CuP2O6 (space group C2/c) was studied in r2SCAN+U, where its maximum sphere-projected spin moment equals 0.77 μB.